Computed values

- MgZr (P-3m1): PBEsol computed electronic band gap 0.00 eV